DFT results

GLLB-SC run on ZrTi2GeO8 (Cm, No. 8), at 5 GPa finished: m_e* = 1.47 m_0
DFT (PBEsol) run on K2AgF3 (P-3m1) finished: m_e* = 0.67 m_0
rVV10 run on C8O4Se2 (Pnnm, No. 58) finished: m_e* = 2.00 m_0
r2SCAN meta-GGA run on wolframite-type magnesium tungstate (P2/c, No. 13), under biaxial strain of -0.5% in the (001) plane finished: m_e* = 2.46 m_0
r2SCAN+D3(BJ) run on C22H12N2O2S (P-1, No. 2), at 3 GPa (remark: doubtful: the cell may not be fully relaxed) finished: m_e* = 3.79 m_0
DFT (PBEsol) run on potassium oxide (K2O) (R-3m, No. 166) finished: m_e* = 0.53 m_0
HSE06 hybrid DFT run on KMg4As3 (R-3m, No. 166), at the lattice parameters of KMg4Sb3 finished: m_e* = 0.12 m_0
DFT (PBEsol) run on brookite titanium dioxide, +4.5% shear, axes [010] and [001] finished: m_e* = 1.79 m_0 [experiment: unstrained TiO2 (anatase, I41/amd): electron mass 1 m_e (smallest effective mass, slightly oxygen-deficient)]
HSE06 hybrid DFT run on CaAg2SnTe4 (I-42m, No. 121) finished: m_e* = 0.20 m_0
vdW-DF2 run on C5H4O3 (P21/c), at 4 GPa (remark: doubtful) finished: m_e* = 2.57 m_0
HSE06+D3(BJ) run on CH7N7O4 (Pc, No. 7), ε_biax = +3.6% in the (001) plane, all other strains zero finished: m_e* = 6.46 m_0
r2SCAN-L run on LiZrNO (Pmmn, No. 59) finished: m_e* = 0.74 m_0
rVV10 run on C9H5N (P-1, No. 2), at 2 GPa (remark: doubtful) finished: m_e* = 2.72 m_0
HSE06 hybrid DFT run on SrY2H8 (P4/mmm, No. 123) finished: m_e* = 0.57 m_0
r2SCAN meta-GGA run on Na3RuF7 (Cm, No. 8) (remark: doubtful) finished: m_e* = 8.43 m_0
HSE06 hybrid DFT run on BaSr2Cd3O6 (C2, No. 5) finished: m_e* = 0.38 m_0
BLYP run on copper(I) cyanide (CuCN) (P6mm, No. 183) (remark: doubtful: it relaxed to a cell whose proportions differ from the given one's by over 8%) finished: m_e* = 0.47 m_0
r2SCAN+rVV10 run on C5FeO5 (C2/c, No. 15), at 1 GPa finished: m_e* = 3.53 m_0
HSE06 hybrid DFT run on GeSc2Te4 (I-4, No. 82), at the lattice parameters of GeIn2Te4 finished: m_e* = 0.76 m_0
r2SCAN meta-GGA run on MnSnCl6 (P312, No. 149) (remark: not the ground state) finished: m_e* = 0.38 m_0
PBEsol+D3(BJ) run on C50H56F4N4S2 (P-1, No. 2) (remark: doubtful) finished: m_e* = 1.91 m_0
r2SCAN meta-GGA run on strontium hexafluorozirconate (SrZrF6) (R-3, No. 148) (remark: doubtful) finished: m_e* = 3.37 m_0
DFT-LDA run on anatase hafnium oxide (I41/amd, No. 141) finished: m_e* = 0.58 m_0
HSE06+D3 run on Mg2Al2Se5 (P-3m1) finished: m_e* = 0.20 m_0